{"formula": "Mo3Ru6Ni", "sg": "P3m1, no. 156", "case": "+1.5% uniaxial strain along [1-100]", "xc": "PET-OMat-S (machine-learned potential)", "volume per atom [Å³/atom]": 14.3}
{"formula": "ThCr2Si2-type BaNi2As2", "case": "at 16 GPa", "xc": "PBEsol", "relative change in volume ΔV/V_0 [%]": -16.35}
{"formula": "GeSi7", "sg": "P-43m, no. 215", "xc": "PBEsol", "minimum optical phonon frequency ω_min at the Γ point (imaginary modes negative) [1/cm]": 110.3}
{"formula": "In2Ga2PSbAs2", "sg": "C2", "case": "+1.5% uniaxial strain along [010], other dimensions held", "xc": "PBE", "mean NN distance [Å]": 2.524, "shortest P nearest-neighbour distance [Å]": 2.419, "maximum first-shell bond length around phosphorus [Å]": 2.603}
{"formula": "RuPdPtNi", "sg": "Pmmm, no. 47", "xc": "PBEsol", "volume per atom [Å³/atom]": 13.4}
{"formula": "AlBN2", "sg": "R3m, no. 160", "xc": "HSE03", "computed electronic band gap [eV]": 4.17}
{"formula": "Mo2SeS3", "sg": "P3m1, no. 156", "case": "+1.6% biaxial strain in the (0001) plane", "xc": "rev-vdW-DF2", "CBM effective mass [m₀]": 0.62}
{"formula": "delta-TaN", "sg": "Fm-3m, no. 225", "xc": "r2SCAN", "near-Fermi-level density of states (DOS, window half-width ≈ 0.2 eV) [states/eV per atom]": 0.401}
{"formula": "B4N2AsP", "sg": "P1", "xc": "r²SCAN+rVV10", "computed electronic band gap [eV]": 0.00}
{"formula": "Hf2ZrTi2N5", "sg": "R-3m, no. 166", "case": "-0.75% uniaxial strain along [0001]", "xc": "MACE-MPA-0 (machine-learned potential)", "volume per atom [Å³/atom]": 10.9}
{"formula": "YGaN2", "sg": "P3m1, no. 156", "xc": "PET-OMAD-S (machine-learned potential)", "remark": "without LO-TO splitting", "ω_max(Γ) [1/cm]": 623}
{"formula": "In3GaTe2Se2", "case": "free-standing 2D crystal, -2% uniaxial strain in its plane, at right angles to a shortest lattice vector", "xc": "HSE06", "remark": "doubtful", "conduction band minimum below the vacuum level [eV]": 4.01}
{"formula": "TaNbCo4", "sg": "R-3m", "case": "no spin", "xc": "PBEsol", "near-Fermi-level density of states (DOS, window half-width ≈ 0.4 eV) [states/eV per atom]": 1.480, "energy relative to the ferromagnetically initialized state [meV per Co atom]": 1.05}
{"formula": "Co2Ni2GeSi3", "sg": "Pm, no. 6", "xc": "SevenNet-l3i5 (machine-learned potential)", "ΔH_f [eV/atom]": -0.46}
{"formula": "Ba3TiO5", "sg": "I4/mcm, no. 140", "xc": "PBE", "a-axis length [Å]": 7.424, "lattice parameter c [Å]": 11.98, "ρ_calc [g/cm3]": 5.430, "mean NN distance [Å]": 2.245, "shortest O nearest-neighbour distance [Å]": 1.827, "maximum first-shell bond length around oxygen [Å]": 2.995}
{"formula": "HfZrO4", "sg": "P-4m2, no. 115", "case": "+3% biaxial strain in the (001) plane", "xc": "revPBE", "total energy per atom referenced to zero strain [meV per atom]": 31.86, "mean biaxial stress (tension positive) [GPa]": 14.14}
{"formula": "Sb2Ge3O9", "case": "free-standing 2D crystal, +0.5% uniaxial strain in its plane, at right angles to a shortest lattice vector", "xc": "r2SCAN", "E_vac − E_VBM [eV]": 6.69}
{"formula": "BeCd4Zn3O8", "sg": "Pm, no. 6", "xc": "MACE-MPA-0+D3(BJ) (machine-learned potential)", "volume per atom [Å³/atom]": 13.3}
{"formula": "SiGe7", "sg": "P-43m", "case": "-1.6% biaxial strain in the (111) plane", "xc": "PET-OMAD-S (machine-learned potential)", "volume per atom [Å³/atom]": 21.8}
{"formula": "HfTa3NbC5", "sg": "I4mm, no. 107", "xc": "SevenNet-l3i5 (machine-learned potential)", "ΔH_f [eV/atom]": -0.70}
{"formula": "RbFe2S3", "sg": "Cmcm, no. 63", "case": "-0.8% uniaxial strain along [100]", "xc": "PBE", "near-Fermi-level density of states (DOS, window half-width ≈ 0.4 eV) [states/eV per atom]": 0.632, "degree of spin polarisation around E_F [%]": -8.51, "largest on-site spin moment [Bohr magnetons]": 0.336, "total energy per atom referenced to zero strain [meV per atom]": 0.124, "uniaxial stress (+ tensile, − compressive) [GPa]": -0.152}
{"formula": "SrAl2HfO6", "sg": "P4/mmm", "xc": "PBE0@PBE", "computed electronic band gap [eV]": 4.60}
{"formula": "SrSnS3", "sg": "R3m, no. 160", "xc": "PET-OMat-S (machine-learned potential)", "volume per atom [Å³/atom]": 24.5}
{"formula": "RhAgCuIn", "sg": "Pmmm, no. 47", "xc": "PBEsol", "volume per atom [Å³/atom]": 15.3}
{"formula": "TiWMo2Se6Te2", "sg": "Cm, no. 8", "xc": "optB88-vdW", "near-Fermi-level density of states (DOS, window half-width ≈ 0.4 eV) [states/eV per atom]": 0.354}
{"formula": "Al2NP", "sg": "R3m, no. 160", "case": "Pm order with 50% unlike pairs", "xc": "r2SCAN", "relative energy E_rel (reference: R3m ordering) [meV per atom]": 0.000}
{"formula": "Pt3PdGeSi3", "sg": "Pm", "case": "+2% uniaxial strain along [010]", "xc": "PBEsol", "volume per atom [Å³/atom]": 15.2}
{"formula": "W4S3Se5", "sg": "Cm, no. 8", "case": "-0.75% biaxial strain in the (100) plane", "xc": "CHGNet 0.3.0+D3(BJ) (machine-learned potential)", "total energy per atom referenced to zero strain [meV per atom]": 1.334, "mean biaxial stress (tension positive) [GPa]": -1.452}
{"formula": "Ba2TiNbO6", "sg": "P4/mmm", "xc": "PBEsol", "volume per atom [Å³/atom]": 13.1}
{"formula": "MgZn2O3", "sg": "Cm, no. 8", "case": "+1.2% biaxial strain in the (100) plane", "xc": "SevenNet-0 (machine-learned potential)", "total energy per atom referenced to zero strain [meV per atom]": 1.934, "mean biaxial stress (tension positive) [GPa]": 2.088}
{"formula": "WGeSi", "sg": "Cm, no. 8", "case": "-4.5% uniaxial strain along [010]", "xc": "LDA", "near-Fermi-level density of states (DOS, window half-width ≈ 0.4 eV) [states/eV per atom]": 0.228}
{"formula": "InGa4Al3Sb8", "sg": "R3m, no. 160", "case": "at 1 GPa", "xc": "PBEsol", "a-axis length [Å]": 4.349, "lattice parameter c [Å]": 85.11, "ρ_calc [g/cm3]": 5.177, "mean NN distance [Å]": 2.647, "shortest Al nearest-neighbour distance [Å]": 2.653, "maximum first-shell bond length around aluminum [Å]": 2.659}